Simulation summary

Compound & Symmetry & Case & Method & Remark & Result \\
\hline
K2BeGeTe4 & I-4 & +1% biaxial strain in the (001) plane & r2SCAN & without LO-TO splitting & ω$_{max}$(Γ) 428 1/cm \\
rhombohedral KHBr$_{2}$ & R-3m & - & r2SCAN & - & lowest optical phonon frequency at Γ (imaginary shown as negative) 54.83 1/cm \\
rhombohedral Ba$_{4}$N$_{2}$FI & R-3m & - & r2SCAN & - & lowest optical phonon frequency at Γ (imaginary shown as negative) 26.24 1/cm \\
trigonal CsInCdBr$_{6}$ & P312 & - & HSE06 & - & theoretical bandgap 3.91 eV \\